First-principles data

Task: estimate the r²SCAN-D4//ωB97X-D3(BJ) result for gaseous SiH3O (name: siloxy radical) (remark: this method's mean absolute error is over its lab check's limit).
Answer: adiabatic EA 3.08 eV

Q: What does PBE0-D3(BJ)//ωB97X-D3(BJ) give for gaseous 1,3,5-C6H3F3 (name: 1,3,5-trifluorobenzene) (remark: this method's mean absolute error is over its lab check's limit; the ion is at best metastable)?
A: The adiabatic EA is -0.52 eV.

Q: What does r²SCAN-D4//ωB97X-D3(BJ) give for gaseous StBu (name: tert-butanethiyl radical) (remark: this method's mean absolute error is over its lab check's limit)?
A: The adiabatic EA is 1.95 eV.

Task: estimate the ωB97M-V//ωB97X-D3(BJ) result for gaseous C4H5O2 (SMILES O=C1[CH]CCO1) (remark: not checked against measurements).
Answer: adiabatic EA 1.63 eV

Task: estimate the B2GP-PLYP-D3(BJ)//ωB97X-D3(BJ) result for gaseous GaMe2(OtBu) (name: (tert-butoxo)dimethylgallium) (remark: not checked against measurements; the ion is at best metastable).
Answer: adiabatic EA -0.02 eV and first VDE of the corresponding monoanion 0.96 eV

Task: estimate the ωB97M-V//ωB97X-D3(BJ) result for gaseous SnH3(NHMe) (name: trihydrido(methylamido)tin) (remark: not checked against measurements; the ion is at best metastable).
Answer: adiabatic EA -0.31 eV and first VDE of the corresponding monoanion 1.08 eV

Q: What does ωB97M-V//ωB97X-D3(BJ) give for gaseous La(vinyl)Cl (name: chloro(vinyl)lanthanum) (remark: not checked against measurements)?
A: The adiabatic electron affinity (AEA) for forming the rearranged anion is 0.79 eV.

Task: estimate the ωB97M-V//ωB97X-D3(BJ) result for gaseous ZrF2(NMe2)2 (name: bis(dimethylamido)difluorozirconium) (remark: not checked against measurements; the ion is at best metastable; a dipole-bound anion wouldn't show in this basis).
Answer: adiabatic EA -0.02 eV

Q: What does ωB97M-V//ωB97X-D3(BJ) give for gaseous Co(NO)(OH2) (name: aqua(nitrosyl)cobalt) (remark: not checked against measurements; spin-contaminated)?
A: The adiabatic electron affinity (anion is a weakly bound complex of fragments) is 0.59 eV.

Q: What does PBE0-D3(BJ)//ωB97X-D3(BJ) give for gaseous Mo(EtCp)2H2 (name: bis(ethylcyclopentadienyl)dihydridomolybdenum) (remark: not checked against measurements; the ion is at best metastable)?
A: The adiabatic EA is -0.57 eV and the first VDE of the corresponding monoanion is 0.67 eV.

Q: What does ωB97M-V//ωB97X-D3(BJ) give for gaseous CF2ClCF2 (remark: not checked against measurements)?
A: The adiabatic electron affinity (anion is a weakly bound complex of fragments) is 2.48 eV.

Q: What does PBE0-D3(BJ)//ωB97X-D3(BJ) give for gaseous SiHF2Br (name: bromodifluorosilane) (remark: not checked against measurements)?
A: The adiabatic EA is 0.25 eV and the first VDE of the corresponding monoanion is 2.57 eV.

Q: What does PBE0-D3(BJ)//ωB97X-D3(BJ) give for gaseous Fe(CO)2(NO) (name: dicarbonyl(nitrosyl)iron) (remark: not checked against measurements; a ground state's spin is unsure)?
A: The adiabatic EA is 1.83 eV.

Q: What does r²SCAN-D4//ωB97X-D3(BJ) give for gaseous SeF4 (name: selenium tetrafluoride) (remark: this method's mean absolute error is over its lab check's limit)?
A: The adiabatic EA is 2.41 eV.

Q: What does CCSD(T)//ωB97X-D3(BJ) give for gaseous SiHFClBr (name: bromochlorofluorosilane) (remark: not checked against measurements)?
A: The adiabatic EA is 0.43 eV and the first VDE of the corresponding monoanion is 2.59 eV.

Q: What does ωB97M-V//ωB97X-D3(BJ) give for gaseous WF4(NHtBu) (name: (tert-butylamido)tetrafluorotungsten) (remark: not checked against measurements)?
A: The adiabatic EA is 1.57 eV.